First-principles data

Calculations on the W-O pair (W_Hf–O_i) in HfZrO4 (HZO) (space group Pc) (polar orthorhombic phase, Hf and Zr in alternate (001) planes, charge +1, spin 1/2, about C1 symmetry, nucleus: O with 1 W at 1.95 Å, 1 O at 1.97 Å and 2 Zr at 2.31 to 2.53 Å, part of the defect and with the most spin) with r²SCAN on HSE06 geometries (remark: this charge is never the stable one; in a test radical the isotropic part was over 25% off the all-electron value) yield an isotropic ¹⁷O hyperfine coupling a of -80.1 MHz and an axial ¹⁷O hyperfine coupling b (A∥ = a + 2b) of -92.7 MHz.
With HSE06, we obtain for a Co atom occupying a Zr lattice site (Co_Zr) in m-zirconium dioxide (charge -2, spin 3/2, about C1 symmetry, nucleus: O with 3 Zr at 2.10 to 2.19 Å and 1 Co at 2.32 Å, 2.32 Å from the atom with the most spin) an isotropic ¹⁷O hyperfine coupling a of -8.53 MHz, an axial ¹⁷O hyperfine coupling b (A∥ = a + 2b) of -1.75 MHz, a quadrupole coupling eQVzz/h of ¹⁷O of -0.87 MHz, a field-gradient asymmetry η of 0.55, a net spin on the atom (in its Voronoi cell) of 0.021 electrons and a net s spin on the atom (in its PAW sphere) of 0.003 electrons.
With PBEsol on HSE06 geometries, we obtain for the C-F pair (C_Al–F_O) in alpha-aluminum oxide (space group R-3c) (charge +3, spin 1/2, about C1 symmetry, nucleus: O with 4 Al at 1.87 to 2.06 Å, 2.43 Å from the atom with the most spin) an isotropic ¹⁷O hyperfine coupling a of -14.1 MHz, an axial ¹⁷O hyperfine coupling b (A∥ = a + 2b) of -31.6 MHz and a net spin on the atom (in its Voronoi cell) of 0.196 electrons.
With HSE06, we obtain for a Pd atom occupying a Hf lattice site (Pd_Hf) in monoclinic hafnia (space group P2_1/c) (charge +1, spin 1/2, about C1 symmetry, nucleus: O with 3 Hf at 2.03 to 2.16 Å, 2.94 Å from the atom with the most spin) an isotropic ¹⁷O hyperfine coupling a of -4.19 MHz, an axial ¹⁷O hyperfine coupling b (A∥ = a + 2b) of -4.86 MHz, a quadrupole coupling eQVzz/h of ¹⁷O of -1.13 MHz, a field-gradient asymmetry η of 0.72, a net spin on the atom (in its Voronoi cell) of 0.026 electrons and a net s spin on the atom (in its PAW sphere) of 0.001 electrons.